DFT results

HSE06 on r2SCAN geometries predicts that an O atom (bonded to 2 In and 1 Ga; 3.37 Å from the defect) at interstitial H (charge -1; as H on metal; nearest metals Zn at 1.6 Å, In at 1.8 Å, Zn at 3.0 Å, Ga at 3.2 Å and In at 3.3 Å) in amorphous InGaZnO4 (cooled at 270 K/ps) (remark: such values missed their lab check; a learned potential made the glass; usually not the lowest form at this charge; includes a lasting rearrangement of the glass) has an oxygen-17 quadrupolar coupling C_Q of 6.17 MHz.